Simulation summary

Formula	Symmetry	Case	Functional	Remark	Result
zinc-blende GaAs	F-43m	C on As's site next to a vacancy of As, net spin 0 μB at charge +2 and 1 μB at charge +1	HSE06	one charge is never the lowest (negative U); such values missed their lab check	photoluminescence linewidth at 0 K for recombination of a conduction-band electron with the defect in charge state +2 0.11 eV
sapphire (Al2O3)	-	copper-for-aluminum substitution (Cu_Al), spin magnetic moments of 2 and 1 μB in charge states 0 and -1, respectively	HISS	such values missed their lab check	emission linewidth at 0 K for hole capture by the -1 charge state 0.68 eV